According to DFT (r2SCAN), a small hole polaron in orthorhombic Al1 Na1 O4 Si1 (Pca2_1) has a self-trapping energy of 0.91 eV, an energy level above the valence band maximum of 2.36 eV, a lattice distortion energy of 1.45 eV and a hopping energy barrier E_hop of 0.39 eV.
At the DFT (r2SCAN) level, a small hole polaron in rhombohedral ordered In1.5Ga0.5O3 (R-3) shows a self-trapping energy of 0.37 eV, an energy level above the valence band maximum of 1.05 eV, a lattice distortion energy of 0.68 eV and a hopping energy barrier E_hop of 0.11 eV.